- α-quartz SiO2(0001) with 9.7 geminal silanols per nm², etch step (*O)SiF3 + HF(g) + NH3(g) → *OH + NH3(g) + SiF4(g) (HF breaking the last Si-O back bond, with NH3 as the proton's relay; once the site has reacted with 1 HF), 1.44 nm² cell: ωB97M-V//r2SCAN+rVV10 with a CCSD(T) cluster correction (remark: r2SCAN+rVV10 missed its lab check on barriers; a barrierless path may exist; a lower path may exist) activation barrier from an intermediate 1.19 eV, apparent activation barrier relative to the separated reactants -0.35 eV, backward barrier from the adsorbed product state 0.91 eV, overall activation barrier including product desorption (maximum energy increase from any state to a subsequent one) 1.31 eV